DFT-r2SCAN predicts that BFeNb in P-62m has a bulk modulus of 238 GPa.
DFT-r2SCAN predicts that Co12P7Ti2 in P-6 has a volume of 11.1 Å³/atom.